Calculated properties

Crystal & Symmetry & System & Theory & Remark & Result \\
\hline
zinc-blende GaAs & F-43m & Be on Ga's site next to Ga on As's site, charge -1, C3v symmetry, local vibrational mode: the 2nd highest of 2 & PBEsol at r²SCAN's lattice & may lie within the host's longitudinal optical band & vibrational wavenumber in the harmonic approximation using a cell with 64 sites and a single k point 285 cm^-1 \\
zinc-blende indium phosphide & F$\bar{4}$3m, cubic & H at an interstitial site (H$_{\mathrm{i}}$), charge 0, spin 1/2, about C3v symmetry, nucleus: In with 3 P at 2.58 Å, with the most spin & PBEsol on HSE06 geometries & this charge is never the stable one; the isotropic part lacks core polarization & isotropic part of the ¹¹⁵In hyperfine interaction 3116 MHz; b(¹¹⁵In) (A∥ = a + 2b) 91.1 MHz \\
C & Fd-3m & Zr on C's site, charge +1, spin 1/2, about Cs symmetry, nucleus: C with 4 C at 1.51 to 1.55 Å, 2.25 Å from the atom with the most spin, mean of 2 alike & PBEsol on HSE06 geometries & - & ¹³C Fermi contact term a 5.96 MHz; dipolar ¹³C hyperfine coupling constant T (A∥ = a$_{iso}$ + 2T) 1.77 MHz; site spin magnetisation (Voronoi-cell integration) 0.013 electrons \\
nitrogen vacancy near the SiO$_{2}$/GaN(1$\bar{1}$00) interface & - & 3.3 Å into the GaN from interface 1, at a site bonded to 4 Ga & HSE & one site in one model & spin-only total magnetic moment of the supercell, charge state +2 1 μ_B; shortest Ga-Ga distance across the vacancy in charge state +2 3.34 Å; maximum on-site spin moment from Hirshfeld partitioning, on Ga, charge state +2 0.18 μ_B \\
amorphous In-Zn oxide (In:Zn = 2:1) & - & O atom (bonded to 3 In and 1 Zn; 3.41 Å from the defect) at an O vacancy holding two H (charge +2; as one H on metal and a hydroxyl; the missing O was bonded to 4 In; nearest metals In at 1.9 Å, In at 2.0 Å, In at 2.4 Å, In at 2.6 Å and In at 3.3 Å) & r²SCAN & not checked against measurements; a learned potential made the glass; includes a lasting rearrangement of the glass; without the cell's charged background, about 0.2 eV higher per unit of positive charge; with the core hole its sign may differ & O 1s binding energy shift without final-state effects, relative to the O average in the defect-free film 0.61 eV; ΔE$_{B}$(O 1s, initial state) with respect to the same site in the defect-free cell 0.09 eV \\
amorphous In-Ga-Zn-O (In:Ga:Zn = 2:3:1) & - & H atom (of a hydroxyl; nearest O at 0.989 and 1.70 Å; its O has Ga at 1.96 Å (which has 5 O), Ga at 2.09 Å (5 O), In at 2.19 Å (6 O)) at interstitial H (charge +1; as a hydroxyl; nearest metals Ga at 2.6 Å, Ga at 2.6 Å, In at 2.7 Å, Zn at 2.8 Å and Ga at 2.8 Å) & HSE06 on r²SCAN geometries & such values missed their lab check, which had only other elements; a learned potential made the glass; includes a lasting rearrangement of the glass & C_Q (e²qQ/h) of ²H 0.217 MHz; asymmetry parameter of the nuclear quadrupole interaction 0.03 \\
germanium dangling bond with two Si back-bonds and one Ge back-bond near the SiO$_{2}$/Si$_{0.25}$Ge$_{0.75}$(001) interface, Si$_{0.25}$Ge$_{0.75}$ relaxed & - & 0.9 Å into the Si0.25Ge0.75 from interface 1, total charge 0, reaction: Ge-H + H2O → Ge-OH + H2 & HISS & one path at one site in one model; the products have a lower arrangement; not checked against measurements & reverse activation energy 1.17 eV \\
reaction 1/3 [CuI]3(g) + BH3(g) → Cu(s) + BH2I(g) + 1/2 H2(g) & - & - & r²SCAN+rVV10//rev-vdW-DF2 & this method missed its lab check, putting depositions too far uphill & electronic energy change of the reaction, ΔE -0.68 eV; reaction free energy ΔG(T = 200 °C, p$_{i}$ = 1 bar for each gas) -0.74 eV; reaction free energy ΔG(T = 300 °C, p$_{i}$ = 1 bar for each gas) -0.75 eV; reaction free energy ΔG(T = 400 °C, p$_{i}$ = 1 bar for each gas) -0.76 eV \\
tetragonal niobium arsenide & I4$_{1}$md, tetragonal & freestanding 1.13 nm thick membrane with (112) surface orientation, made, 10 atomic layers, unlike faces with the top one Nb-terminated, with 3.2 F atoms/nm² adsorbed in an ordered layer on the top face, 300 K, current along [1-10] & PBEsol + non-self-consistent spin-orbit coupling on rescaled r²SCAN geometries & not checked against measurements; functionals differ widely on its moments & ballistic Landauer conductance per unit width at μ − E$_{F}$ = -0.2 eV 2.09 G₀/nm; ballistic Landauer conductance per unit width at μ − E$_{F}$ = -0.1 eV 2.71 G₀/nm; ballistic Landauer conductance per unit width at μ − E$_{F}$ = +0.1 eV 3.44 G₀/nm; ballistic Landauer conductance per unit width at μ − E$_{F}$ = +0.2 eV 3.34 G₀/nm \\
reaction Ir(cod)(Cp)* → Ir(Cp)* + cod* on Ir(211) precovered with 1.6 (Cp) per nm² & - & 1.82 nm² cell, cod: 1,5-cyclooctadiene & harmonic transition-state theory on RPBE//rev-vdW-DF2 & the barrier may be far too high, as the path may not begin at the reactant's lowest pose; the path may rise further; any barrier to entering the layer is left out; only an estimate, as no saddle converged; may be too fast, as any rise to the separated fragments isn't counted & log10(reaction probability per collision from the gas) at 300 °C, site blocking by the layer ignored -22.6 \\
near-interfacial V_O in an amorphous La$_{2}$O$_{3}$/HfO$_{2}$ bilayer, both layers amorphous & - & 1.2 Å into the amorphous La2O3 from interface 1, at a site bonded to 1 Hf + 3 La & r²SCAN & one site in one model; the glass itself may hold the carrier; the same calculation in HSE06 missed its lab check & (+1/0) charge transition level above the VBM of amorphous La$_{2}$O$_{3}$ 2.99 eV; (0/-1) charge transition level above the VBM of amorphous La$_{2}$O$_{3}$ 3.60 eV \\
pristine (10$\bar{1}$0)-oriented slab of wurtzite-phase ZnO & - & surface Zn atom (bonded to 3 O, and to Cl of the adsorbate; 0.1 Å above the adsorbate-free surface's top heavy atom) beside reacted SiMe3Cl (split into C3H9Si (on O) and Cl (on Zn)), coverage 0.75 per nm² & r²SCAN+rVV10 & other products may be lower & length of the shortest zinc–oxygen bond 1.94 Å; distance from Zn to its farthest bonded O neighbor 2.10 Å; zinc–chlorine bond distance to the adsorbate 2.35 Å \\
amorphous In-Ga-Zn-O (In:Ga:Zn = 1:1:4) & - & O atom (of a hydroxyl; neighbours Zn at 1.99 Å (which has 4 O), In at 2.17 Å (6 O), Ga at 2.27 Å (5 O); H at 0.982 Å; 0.98 Å from the defect) at interstitial H (charge +1; as a hydroxyl; nearest metals Zn at 2.3 Å, Ga at 2.6 Å, Ga at 2.7 Å, In at 2.9 Å and Zn at 2.9 Å), 1 eV broadening, energy scale calibrated to ZnO's measured peak & r²SCAN with half a core hole & not checked against measurements; a learned potential made the glass & O K-edge absorption cross section at the 1st of 2 peaks 0.82 Mb; cross section at the 2nd of 2 maxima in the O K-edge NEXAFS 1.43 Mb \\
Au(111) (clean surface) & - & ordered monolayer of the phosphonic acid C12H11O3P (R-PO(OH)2 → RPO3H* + ½ H2, R = biphenyl-4-yl) & optB88-vdW on rev-vdW-DF2 geometries & this kind of calculation missed its lab check; without the herringbone reconstruction & optimal packing density among 3.43, 3.92 and 4.58 (lowest energy per molecule) 4.58 molecules/nm² \\
the reaction N2H4* → 2 NH2* on Mo(110) precovered with 12.5 CO per nm² & - & 1.12 nm² cell & optB88-vdW//rev-vdW-DF2 & not checked against measurements & energy change of the surface reaction, each species adsorbed on its own -1.28 eV \\
layered hexagonal (held flat) ZnS with Ca on 8.33% of the cation sites & - & stress-free, one quasi-random Zn44Ca4S48 cell & LDA & not checked against measurements & relative energy (wurtzite phase = 0) 294.8 meV per formula unit \\
NH$_{2}$O⁻ attack on Si(OH)$_{3}$-H in water leading to Si–H cleavage & - & 3 further explicit waters, etchant at 1 mol/L, associative path & DLPNO-CCSD(T)/CBS//B3LYP-D4 plus ωB97M-V/SMD solvation & this method missed its lab check & Gibbs energy of activation at 25 °C taken as the largest increase from the reactants or any preceding minimum 75.2 kJ mol⁻¹; log10 k (Eyring, per bond, k in s⁻¹, 25 °C, 1 M etchant) -0.4 \\
amorphous In-Ga-Zn-O (In:Ga:Zn = 10:1:1) & - & O atom (bonded to 3 In and 1 Ga; 2.75 Å from the defect) at an O vacancy holding one H (charge +1; as H on metal; the missing O was bonded to 2 Ga and 1 Zn; nearest metals Ga at 1.8 Å, Zn at 1.9 Å, Ga at 2.8 Å, Ga at 3.2 Å and In at 3.5 Å) & r²SCAN & not checked against measurements; a learned potential made the glass; without the cell's charged background, about 0.2 eV higher per unit of positive charge; with the core hole its sign may differ & O 1s binding energy shift without final-state effects, relative to the O average in the defect-free film 0.37 eV; ΔE$_{B}$(O 1s, initial state) with respect to the same site in the defect-free cell -0.01 eV \\
hydroxylated m-HfO$_{2}$($\bar{1}$11) slab with 2.3 singly coordinated and 2.3 bridge-bonded OH groups per nm² of surface & - & Hf atom (in C9H16HfN2; bonded to 2 N and 6 C, and to 2 O of the surface) of the adsorbed product of the step O-Hf(C5H5)(NMe2)2* + O → O-Hf(C5H5)(NMe2)(NMeCH2)* + OH (earlier: HfCp(NMe2)3 binds at O-H and loses NMe2 as HNMe2), coverage 0.76 per nm² & HSE06 ΔSCF on r²SCAN+rVV10 geometries & its lab check passed, but had no case like this; its calibration, in a metal, may not carry over; the product may have lower forms; less sure for a transition metal in a compound & Hf 4f7/2 binding energy (referenced to the vacuum level of the adsorbate-free surface, calibrated to one measured line) 20.86 eV \\
single Pt atom adsorbed on clean WC(0001) with W as the outermost layer & - & - & rev-vdW-DF2 & the same calculation in r2SCAN+rVV10 missed its lab check on barriers & minimum activation energy for surface diffusion by hopping 0.646 eV \\
Pt(111) (clean surface) & - & ordered monolayer of the phosphonic acid C11H25O4P (R-PO(OH)2 → RPO3H* + ½ H2, R = 11-hydroxyundecyl), 5 molecules per nm², 1 per cell & BEEF-vdW on rev-vdW-DF2 geometries & not checked against measurements; includes a rearrangement of the surface & energy change per molecule on reaction of the gas with the uncoated surface (negative if energy is released) -0.87 eV \\
a-Ga-Zn-O (cation ratio Ga:Zn = 5:1) & - & O atom (bonded to 3 Ga; 3.01 Å from the defect) at interstitial H (charge +1; as a hydroxyl; nearest metals Ga at 2.4 Å, Ga at 2.5 Å, Ga at 2.7 Å, Ga at 3.1 Å and Ga at 3.4 Å) & r²SCAN & such values missed their lab check; a learned potential made the glass; includes a lasting rearrangement of the glass & C_Q(¹⁷O) 6.36 MHz; asymmetry parameter of the nuclear quadrupole interaction 0.16 \\
clean Si(100)-p(2×2) with buckled dimers & - & Mo atom (in ClMoO2; bonded to 2 O and Cl, and to Si of the surface) of reacted MoO2Cl2 (split into ClMoO2 (on Si) and Cl (on Si)), coverage 0.85 per nm² & r²SCAN on r²SCAN+rVV10 geometries & other products may be lower; less sure, as electrons probably drifted into a level that the hole pulls down & Bader charge on Mo in the core-hole state, including the charge of the hole 1.29 e; Mo local magnetic moment (spin part, with core hole) 1.37 μ_B; adsorbate Bader electron gain in the core-hole state (overstates charge transfer) 0.81 \\
isolated Ir adatom on monolayer WSe$_{2}$ under 3% biaxial tensile strain & - & - & transition-state theory on HSE06//r²SCAN+rVV10 with r²SCAN+rVV10's prefactor & the same calculation in r2SCAN+rVV10 missed its lab check on barriers & hopping rate per path in the easiest direction at 25 °C 1.7e-06 s⁻¹; hopping rate per path in the easiest direction at 100 °C 0.011 s⁻¹; hopping rate per path in the easiest direction at 250 °C 230 s⁻¹; hopping rate per path in the easiest direction at 400 °C 56000 s⁻¹ \\
Pr-doped polar orthorhombic HfO$_{2}$ (Pca2₁) with Pr on 6.25% of cation sites and charge-compensating vacancies on 1.56% of O sites & - & stress-free, one quasi-random Hf30Pr2O63 cell, uniform polarization reversal with oxygen crossing the cation planes, through Pbcm & HSE06 on r²SCAN+rVV10 geometries & 4f levels left out & computed bandgap energy (at the transition state) 4.92 eV \\
AlI$_{3}$ adsorbed on aluminum-terminated Al$_{3}$Ta(110) after deposition of 17.2 at./nm² of aluminum & - & 1.4 nm² cell & rev-vdW-DF2 & - & sum of net atomic Bader charges over the adsorbate -0.73 e; work-function difference between the surface with and without the adsorbate 0.46 eV; maximum harmonic vibrational wavenumber of the adsorbate 317 cm^-1 \\
Zr on Mo's site in amorphous MoN & - & mean over sites & PBEsol on r²SCAN geometries & not checked against measurements; a learned potential made the glass; the glass settled further at some sites & E$_{sub}$ (vs. bulk Zr and bulk Mo) -1.85 eV \\
germanium & Fd$\bar{3}$m, cubic & ordered alloy formed by replacing 1 out of every 16 Ge atoms with Sn, neutral Ge15Sn cell of symmetry R3m, in tension along [111], other stresses relaxed & r²SCAN & - & lateral strain in the [1$\bar{1}$0] direction at 1% elongation -0.1 %; lateral strain in the [1$\bar{1}$0] direction at 2.5% elongation -0.3 %; lateral strain in the [1$\bar{1}$0] direction at 5% elongation -0.6 %; lateral strain in the [1$\bar{1}$0] direction at 7.5% elongation -0.8 %; lateral strain in the [1$\bar{1}$0] direction at 10% elongation -0.9 %; lateral strain in the [1$\bar{1}$0] direction at 12.5% elongation -1.1 % \\
Si(001)-2×1 with H termination & - & reaction CH3(g) + H* → CH4(g) (abstraction by a radical) at a surface Ge atom next to Ge, 2.36 nm² cell & transition-state theory on HSE06-D3(BJ)//r²SCAN+rVV10 & r2SCAN+rVV10 missed its lab check on barriers & log10 of the number of barrier crossings per second per free site from the gas at 1 Torr and 400 °C 5.0; log10 of the number of barrier crossings per second per free site from the gas at 1 Torr and 600 °C 5.0 \\
HZO & Pc, monoclinic & O interstitial (O$_{\mathrm{i}}$), net spin 0 μB at charge +2 and 1 μB at charge +1, in a metastable form at charge +1 & r²SCAN & one charge is never the lowest (negative U); the host also self-traps holes; such energies were too low in their lab check & vertical absorption energy for exciting a valence band electron to the defect at charge +2 3.88 eV \\
α-Al2O3 & R-3c & La on Al's site next to La on Al's site, charge +1, spin 1/2, about C1 symmetry, nucleus: O with 3 Al at 1.87 to 1.97 Å and 1 La at 2.64 Å, with the most spin & r²SCAN on HSE06 geometries & in a test radical the isotropic part was over 25% off the all-electron value & isotropic ¹⁷O HFCC -73.1 MHz; ¹⁷O dipolar hyperfine coupling T (A∥ = a$_{iso}$ + 2T) -70.5 MHz \\
MoF5 adsorbed on Si-terminated Mo3Si(110) precovered with 17.7 Si per nm² & - & 1.35 nm² cell & rev-vdW-DF2 & the surface itself rearranges; the search may have missed a lower arrangement of the layer & sum of net atomic Bader charges over the adsorbate -2.53 e; work-function difference between the surface with and without the adsorbate 0.56 eV; maximum harmonic vibrational wavenumber of the adsorbate 612 cm^-1 \\